[optB86b-vdW] SrCaN (R-3m): formation energy per atom = -0.79 eV/atom
[r2SCAN+rVV10] ZnI2 (P-4m2): formation energy per atom = -0.67 eV/atom [expt.: ZnI2 (I41/acd): formation enthalpy = -208 kJ/mol (298 K)]
[r²SCAN] Cr3RbAs3 (P21/m), non-spin-polarized: formation energy per atom = -0.17 eV/atom
[r²SCAN] Be3RaO4 (P-62c): formation energy per atom = -2.85 eV/atom
[r²SCAN] HfThO4 (C2/c): formation energy per atom = -3.95 eV/atom
[r²SCAN] GaIrV6 (Pm-3): formation energy per atom = -0.41 eV/atom
[r²SCAN] DySbOS2 (Pmn21): formation energy per atom = -1.91 eV/atom
[r²SCAN] SnHgKF6 (P-1): formation energy per atom = -2.54 eV/atom
[HSE06] PbTeO4 (C2/c): formation energy per atom = -1.02 eV/atom
[PBEsol] GaPtGe (F-43m): formation energy per atom = -0.50 eV/atom
[r2SCAN+rVV10] Ba2Ge2Se5 (Pnma): formation energy per atom = -1.31 eV/atom
[r²SCAN] Zr3SrN4 (R-3m): formation energy per atom = -1.76 eV/atom
[r²SCAN] ZnHf6Sb2 (P-62m): formation energy per atom = -0.48 eV/atom
[r²SCAN] willemite (Zn2SiO4): formation energy per atom = -2.26 eV/atom [expt.: formation enthalpy = -1636.7 kJ/mol (298 K)]
[r²SCAN] NaOH (Imm2): formation energy per atom = -1.40 eV/atom [expt.: NaOH (rhombic, Cmcm): formation enthalpy = -425 kJ/mol (298 K)]
[vdW-DF-cx] TlF (Pbcm): formation energy per atom = -1.71 eV/atom [expt.: formation enthalpy = -324.7 kJ/mol (298 K)]
[r²SCAN] Hf3N4 (C2/m): formation energy per atom = -1.88 eV/atom
[r²SCAN] Mg2VN3 (Pna21): formation energy per atom = -1.15 eV/atom
[r2SCAN+U] Li2CuFeF6 (P1): formation energy per atom = -2.57 eV/atom
[r²SCAN] RbH2AsO4 (Fdd2): formation energy per atom = -1.47 eV/atom
[HSE06+D3] HgAg2TeI2 (Imm2), non-spin-polarized: formation energy per atom = -0.21 eV/atom
[r2SCAN+rVV10] Sr2Zn2I (P-6m2): formation energy per atom = -0.80 eV/atom
[r2SCAN+rVV10] BiBa2TlS4 (C2/m): formation energy per atom = -1.48 eV/atom
[r²SCAN] IrCuBa2N2 (P42/mnm): formation energy per atom = -0.49 eV/atom